First-principles data

triclinic LaB2O4Br (P-1, #2)
functional: DFT (PBE)
orientationally averaged effective hole mass (harmonic average): 1.565 m_e

monoclinic Bi3SbSeTe5 (Cm, #8), two-dimensional crystal, 1 monolayer
functional: r2SCAN+D3(BJ)
orientationally averaged effective hole mass (harmonic average): 0.485 m_e